Relaxed structures from a DFT study of the gas-phase insertion MoCl5 + GeH2 → Mo(GeH2Cl)Cl4

They can include metastable forms and fragments. Learned potentials proposed many of the starting structures.

A free molecule (5 Cl, 1 Ge, 2 H and 1 Mo atoms, doublet), relaxed in ωB97X-D3(BJ):
9
pbc="F F F"
Mo 0.337 -0.431 -0.89
Cl -1.298 0.984 -1.624
Cl 2.187 0.212 -1.946
Cl 1.033 -1.944 0.673
Cl -0.544 -2.087 -2.108
Cl 1.191 1.556 0.767
Ge -0.643 0.478 1.263
H -0.45 -0.235 2.601
H -1.811 1.465 1.264

The reactants' complex (5 Cl, 1 Ge, 2 H and 1 Mo atoms, doublet), relaxed in ωB97X-D3(BJ):
9
pbc="F F F"
Mo 0.331 -0.481 0.667
Cl 2.038 0.123 -0.692
Cl 0.888 0.362 2.639
Cl -1.748 -1.332 1.014
Cl -0.715 1.822 0.433
Cl 1.166 -2.547 0.755
Ge -1.399 0.947 -1.589
H -0.461 -0.405 -0.926
H -0.101 1.511 -2.302
